DFT results

Q: What does PBEsol give for Ca1 Ga3 Ru2 in Cmcm, No. 63?
A: The formation energy is -0.4 eV atom⁻¹.

Q: What does r²SCAN give for In2 Mg1 Po4 in I-4, No. 82?
A: The a-axis lattice constant is 6.483 angstrom and the c is 12.93 angstrom.

Task: estimate the MS0 result for a slab model of the (001) surface of Ag4 Zr1 (~14 Å thick ({110} of the parent cubic lattice), outermost Ag replaced by Au).
Answer: computed band gap Eg 0.0 eV

Task: estimate the vdW-DF3-opt2 result for a neutral titanium vacancy defect (site 2 of 2) in O1 Ti3 Zn1 in Cmcm, No. 63 (30-site supercell).
Answer: DOS within ~0.4 eV of EF 0.783 states/eV per atom

Q: What does HSE06 give for a neutral phosphorus antisite on the antimony site in Al2 Ga1 P2 Sb1 in Cm, No. 8 (54-site supercell)?
A: The computed largest energy gap near the Fermi level is 1.632 eV and the computed gap between the highest occupied and lowest unoccupied levels is 1.632 eV.

Task: estimate the PET-OMAD-S (machine-learned potential) result for Sr2NiSbO6 in Fm-3m.
Answer: average volume per atom 12 Å^3/atom

Q: What does r²SCAN give for the (11-20) surface of Co2 Ni3 Pt2 in R3m, No. 160 (6.5 Å thick film)?
A: The DOS within ~0.2 eV of EF is 0.862 states/eV per atom, the DOS spin polarization near EF is -61.27 % and the maximum local spin moment is 2.191 μB.

Q: What does LDA give for the (110) surface of Cu4 Ni1 in I4/m, No. 87 (4.0 Å thick film) (remark: doubtful)?
A: The DOS within ~0.2 eV of EF is 0.570 states/eV per atom.

Task: estimate the HSE06 result for phosphorus replacing tellurium in nickel monotelluride in R3m, No. 160 (1 in every 15 substituted).
Answer: DOS within ~0.4 eV of EF 0.332 states/eV per atom

Task: estimate the PBEsol result for the (0001) surface of N2 Zr3 in R-3c, No. 167 (10.4 Å thick film).
Answer: DOS within ~0.2 eV of EF 0.754 states/eV per atom

Q: What does PBEsol give for a neutral cobalt antisite on the indium site (12-fold site) in Co1 Hf1 In5 in P4/mmm, No. 123 (28-site supercell)?
A: The DOS within ~0.4 eV of EF is 0.469 states/eV per atom, the DOS spin polarization near EF is -4.17 %, the cell spin magnetic moment is 0.286 μB and the maximum local spin moment is 0.473 μB.

Q: What does MS0 give for Hf3 Se8 Ti1 in P1, No. 1 (remark: doubtful: it includes the strain energy of another functional's geometry)?
A: The energy relative to the composition-weighted average of HfSe2 and TiSe2 in their Pca21 forms is 6.734 meV per atom.

Q: What does M06-SX give for a neutral sulfur vacancy defect (site 3 of 3) in Cd3 S3 Se2 Te1 Zn3 in Cm, No. 8 (36-site supercell)?
A: The computed largest energy gap near the Fermi level is 2.166 eV and the computed gap between the highest occupied and lowest unoccupied levels is 2.166 eV.

Task: estimate the PBEsol result for indium replacing silver in Ag2 Mo5 in I4/mmm, No. 139 (1 in every 10 substituted).
Answer: energy of substitution -0.7 eV

Q: What does rev-vdW-DF2 give for a neutral titanium vacancy defect in Mo1 Pd1 Ti1 Zr1 in F-43m, No. 216 (32 atoms per supercell, pure elements as reference) (remark: doubtful: it includes the strain energy of another functional's geometry)?
A: The E_f is 3.6 eV.

Q: What does r²SCAN give for Fe1 Ga1 Rh1 Ru1 in F-43m, No. 216?
A: The formation energy is -0.4 eV atom⁻¹.